rev-vdW-DF2 predicts that the band of the bend of GeH bonded to Ge and Si (the lower in wavenumber of 2 such; one mode per cell) at the reacting site after the step GeH3* → GeH* + H2(g) (at the two atoms of one dimer (Ge-GeH3 and Ge-H)) on Si(001)-(2×1):H surface (termination intact outside the sites involved) (2.4 nm² supercell) (remark: not checked against measurements; the product may have lower forms) has an infrared intensity (per cell, field normal to the surface) of 0.2 km/mol.
rev-vdW-DF2 gives the band of the O-H stretch of OH bonded to Si (2 modes per cell) at the reacting site before the step O-H* + SiMe3Cl → O-SiMe3* + HCl on amorphous SiO2 with a surface OH density of 4.1 nm⁻² (1.5 nm² supercell) (remark: not checked against measurements; one small patch, and a learned potential made the glass) an infrared intensity (per cell, field normal to the surface) of 100 km/mol.
r²SCAN+rVV10 predicts that the band of the Mo-O stretch of O bonded to Mo and Ru (one mode per cell) at the reacting site after the step MoOCl4 → MoOCl3* + Cl* on bare Ru(0001) (1.0 nm² cell) (remark: not checked against measurements; the product may have lower forms) has an infrared intensity (per cell, field normal to the surface) of 5.9 km/mol.
DFT-PBEsol gives the band of the bend of OH bonded to two Al (the 3rd highest in wavenumber of 3 such; 2 modes per cell) at the reacting site before the step O-H* + O-HfCl3* → (O)2HfCl2* + HCl (earlier: HfCl4 binds at O-H and loses Cl as HCl) on OH-terminated α-Al2O3(0001) with 15.3 bridging OH nm⁻² (1.4 nm² supercell) (remark: not checked against measurements; less sure, as it couples to atoms that were held) an infrared intensity (per cell, field normal to the surface) of 1.9 km/mol.
DFT-PBEsol gives the band of the bend of NH bonded to two Si (2 modes per cell) at the reacting site before the step N-H* + SiH2I2 → N-SiH2I* + HI on NH2/NH-terminated β-Si3N4(0001) (6.0 NH2 nm⁻², 6.0 NH nm⁻²) (1.5 nm² supercell) (remark: not checked against measurements) an infrared intensity (per cell, field normal to the surface) of 18 km/mol.
rev-vdW-DF2 predicts that the band of the Ge-O stretch of OH bonded to Ge (2 modes per cell) at the reacting site before the step O-H* + Hf(NMe2)4 → O-Hf(NMe2)3* + HNMe2 on Ge(100)-(2×1), with one OH and one H on each dimer, and every OH on the same side of the row (1.3 nm² cell) (remark: not checked against measurements) has an infrared intensity (per cell, field normal to the surface) of 46 km/mol.
DFT-PBEsol gives the band of the umbrella of NH3 bonded to Ga (3 modes per cell) on NH2/NH3-terminated GaN(0001) (3:1 ratio, all surface Ga atoms capped) (1.0 nm² supercell) (remark: not checked against measurements; the slab has an unscreened polarization field; rough, from few k-points) an infrared intensity (per cell, summed over both in-plane directions) of 15 km/mol.
rev-vdW-DF2 gives the band of the Hf-Cl stretch of Cl bonded to two Hf (mixed with the skeletal bend at Hf bonded to Cl and six O; one mode per cell) at the reacting site after the step O-H* + HfCl4 → O-HfCl3* + HCl on hydroxylated m-HfO2(001) with 7.6 bridging OH/nm² (1.1 nm² supercell) (remark: not checked against measurements; the product may have lower forms; less sure, as it couples to atoms that were held) an infrared intensity (per cell, field normal to the surface) of 8.5 km/mol.
DFT-PBEsol predicts that the band of the bend of SiH bonded to two Cl and Si (the higher in wavenumber of 2 such; one mode per cell) at the reacting site after the step SiH2Cl2(g) → SiHCl2* + H* (at the two atoms of one dimer (bare Si and bare Si)) on clean Si0.5Ge0.5(001)-2×1 (2.5 nm² supercell) (remark: not checked against measurements; the product may have lower forms) has an infrared intensity (per cell, field normal to the surface) of 1.5 km/mol.
DFT-PBEsol gives the band of the C-C stretch of CH3 bonded to C (mixed with the rock of CH3 bonded to C; skeletal bend at S bonded to C and two Cu; one mode per cell) at the reacting site after the step EtSH → SEt* + H* (EtSH dissociates at a bond to H) on adsorbate-free Cu(111) (0.9 nm² supercell) (remark: not checked against measurements; the product may have lower forms) an infrared intensity (per cell, field normal to the surface) of 0.0 km/mol.
DFT-PBEsol predicts that the band of the bend of NH bonded to three Al (2 modes per cell) at the reacting site after the step N2H4(g) → N2H3* + H* (at two bonded surface atoms (bare Al and bare N)) on clean AlN(10-10) (1.2 nm² supercell) (remark: not checked against measurements; the product may have lower forms) has an infrared intensity (per cell, field normal to the surface) of 8.1 km/mol.